Calculated properties

defect chalcopyrite zinc thiogallate, r2SCAN-optimized structure; evGW0; calculated band gap E_g 4.2 eV